Calculated properties

Task: estimate the DFT-PBEsol result for the band of the skeletal bend at N bonded to two C and Hf (mixed with the skeletal bend at Hf bonded to Ge and three N; torsion of CH3 bonded to N; one mode per cell) at the reacting site after the step Ge-H* + Hf(NMe2)4 → Ge-Hf(NMe2)3* + HNMe2 on 2×1-reconstructed (100) face of germanium with one hydrogen atom chemisorbed on every dimer atom (1.3 nm² cell) (remark: not checked against measurements; the product may have lower forms; rough, from few k-points).
Answer: total in-plane IR intensity per cell (both components added) 2.1 km/mol

Task: estimate the r²SCAN with half a core hole result for an O atom (neighbours Ga at 1.90 Å (which has 5 O), In at 2.01 Å (5 O), In at 2.07 Å (6 O)) in amorphous indium gallium zinc oxide with an atomic ratio of In:Ga:Zn = 4:1:1 (defect-free, quenched sample 3, 1 eV broadening, energy scale calibrated to ZnO's measured peak) (remark: not checked against measurements; a learned potential made the glass).
Answer: σ_peak (O K-edge absorption, 1st of 3 peaks) 1.14 Mb, O K-edge absorption cross section at the 2nd of 3 peaks 0.89 Mb and peak absorption cross section σ_peak at the oxygen K edge (3rd peak out of 3) 0.49 Mb

Q: What does DFT-r2SCAN give for an O atom (bonded to 5 Zn; 3.52 Å from the defect) at an O vacancy (charge 0; the missing O was bonded to 1 In, 2 Ga and 1 Zn; nearest metals Ga at 1.7 Å, Zn at 1.8 Å, In at 2.4 Å, Ga at 2.5 Å and Ga at 3.4 Å) in reduced-density amorphous InGaZnO4 (ρ = 5.53 g cm⁻³) (remark: not checked against measurements; a learned potential made the glass; with the core hole its sign may differ)?
A: The initial-state oxygen 1s core-electron binding energy minus its mean value in the film without defects is 0.40 eV and the O 1s BE shift (initial state only, same atom, defective minus pristine) is 0.01 eV.

Q: What does a collision-limit estimate on CCSD(T)//PBE0-D3(BJ) with Lindemann falloff give for the gas-phase reaction Al(C2H5)F2 → Al(CH2)F2 + CH3 (remark: not checked against measurements)?
A: The log10 of an upper bound on the rate constant in s⁻¹ at 300 °C, in 100 Pa of N2 is -12.7.

Task: estimate the RPBE//rev-vdW-DF2 result for the decomposition of Si3H8* to SiH3SiH2SiH2* and H* on the Sc/Si-terminated (010) surface of ScSi indexed with c < a < b (remark: not checked against measurements; the program warned about an electronic state).
Answer: reaction energy with each species adsorbed separately -0.54 eV

Task: estimate the HSE06 on r²SCAN geometries result for an O atom (bonded to 1 Ga and 2 Zn at 1.84 to 1.92 Å) in amorphous Ga-Zn oxide (Ga:Zn = 1:2) (defect-free, quenched sample 1) (remark: such values missed their lab check; a learned potential made the glass).
Answer: ¹⁷O quadrupolar coupling constant C_Q 3.79 MHz

Task: estimate the PBEsol ΔSCF on r²SCAN+rVV10 geometries result for a surface W atom (bonded to 10 W, and to Si of the adsorbate; 0.1 Å above the adsorbate-free surface's top heavy atom; one of 2 alike) beside reacted SiCl4 (split into ClSi (on W) and 3 × Cl (on W)) on clean W(110) surface (coverage 0.88 per nm²) (remark: its lab check passed, but had no case like this; other products may be lower).
Answer: binding energy Eb of the tungsten 4f7/2 level with respect to the Fermi energy after calibration to one experimental line 31.25 eV and ΔEB(W 4f7/2) relative to the substrate line -0.14 eV

Q: What does r²SCAN+rVV10//rev-vdW-DF2 give for adsorbed MoOCl3 on the Mo–Si-terminated t-MoSi2(110) surface (t = tetragonal) (remark: the same calculation in rev-vdW-DF2 missed its lab check)?
A: The energy of adsorption (negative = exothermic) is -4.69 eV and the energy of formation from Mo(s), HCl(g), H2O(g) and H2(g) is -5.16 eV.